DFT results

## rhombohedral Cd2Li2PSb (R3m)
PET-OMat-S (machine-learned potential) results
K0: 41 GPa

## rhombohedral V3TiTe8 (R-3m), up-up-down magnetic order
rVV10+SOC results
density of states within about 0.4 eV of the Fermi energy: 0.778 states/eV per atom
maximum site-projected spin moment: 1.332 μ_B
maximum absolute site-resolved orbital moment m_orb: 0.026 μ_B
relative energy (FM start = 0): 17.06 meV per V atom

## tetragonal Sn2Au2Y (P4/nmm)
HSE06 hybrid DFT results
mean atomic volume: 23.4 Å^3/atom

## orthorhombic CuAlBaTe2Se (Cmc21), with the lattice vectors of BaScCuTe2Se
GGA-PBEsol results
calculated bandgap: 0.00 eV

## monoclinic PtMo3S7Te (Pm), -2.4% [100] uniaxial strain
rev-vdW-DF2 results
mean atomic volume: 19.5 Å^3/atom

## Ca2PtCuAl4 (Amm2)
HSEsol results
calculated bandgap: 0.00 eV

## C4Cl3CoO4Si (R3)
TASK results
calculated bandgap: 4.56 eV

## triclinic C6H22Br4N2Sn (P-1), at 1 GPa
r²SCAN+D3(BJ) results
me*: 1.02 m₀

## rhombohedral Ga5N2Sb3 (R3m)
GGA-PBEsol results
mean atomic volume: 21.2 Å^3/atom

## monoclinic C10H6O6 (C2/c)
HSE06+D3(BJ) results
me*: 3.13 m₀

## tetragonal Bi2Ba5OTe (P4/mmm)
GGA-PBEsol results
remark: doubtful: two programs disagree under PBEsol; without LO-TO splitting
highest optical phonon frequency at Γ: 213 cm-1

## orthorhombic InTlNa2I4 (Imma)
PET-MAD-S 1.6 (machine-learned potential) results
mean atomic volume: 37.9 Å^3/atom

## cubic CuV4Te8 (F-43m)
HSE06 hybrid DFT results
density of states within about 0.4 eV of the Fermi energy: 0.218 states/eV per atom
spin polarization near EF: -27.18 %
maximum site-projected spin moment: 1.986 μ_B

## hexagonal CuCN (copper(I) cyanide) (P6mm), -1.2% (11-20) biaxial strain
GGA-PBEsol results
calculated smallest valence-to-conduction band gap at the same k-point: 1.269 eV

## B3 titanium carbide
rSCAN results
calculated smallest valence-to-conduction band gap at the same k-point: 0.692 eV

## rhombohedral Y2C3N6 (R-3c)
HSE06 hybrid DFT results
mean atomic volume: 16.2 Å^3/atom

## BaSrFeSbO6 (F-43m)
r2SCAN meta-GGA results
mean atomic volume: 12.9 Å^3/atom

## orthorhombic Hg3CdSTe3 (Pmm2)
r2SCAN meta-GGA results
reflectance R at λ = 589 nm: 35.67 %
589 nm refractive index: 3.479
absorption index k at 589 nm: 1.253
193 nm refractive index: 1.805
absorption index k at 193 nm: 1.980

## hexagonal PbRhSc3Y3Si (P-6), -2.4% (0001) biaxial strain
AM05 results
remark: doubtful: the average over energy may be far from the value at the Fermi level itself, and can even change the other way
density of states within about 0.2 eV of the Fermi energy: 1.065 states/eV per atom

## rhombohedral Lu4Sb2BiAs (R-3m), R-3m ordered phase, 20% dissimilar pairs
r2SCAN meta-GGA results
mean atomic volume: 27.0 Å^3/atom

## monoclinic PtSn2HfTe8 (P2/m)
r²SCAN+D3(BJ) results
density of states within about 0.4 eV of the Fermi energy: 0.352 states/eV per atom

## monoclinic Fe2MoCrAs4 (Pm)
r2SCAN meta-GGA results
a-axis lattice constant: 5.805 Å
lattice constant b: 3.425 Å
c-axis lattice parameter: 6.227 Å
crystal density: 7.501 g/cm^3
average distance from each atom to its closest neighbor: 2.438 Å
cell angle beta (conventional cell): 90.42 deg

## tetragonal Au6TaSb (P4/mmm)
GGA-PBEsol results
lowest zone-centre optic mode frequency (negative when imaginary): 38.18 cm-1

## MoFe2B4 (Immm)
DFT-LDA results
density of states within about 0.2 eV of the Fermi energy: 0.561 states/eV per atom
spin polarization near EF: -47.99 %
maximum site-projected spin moment: 0.602 μ_B